First-principles data

We ran r2SCAN on the TaNi₂/Si (001) metal-semiconductor junction and found that its interface energy is -0.07 J/m².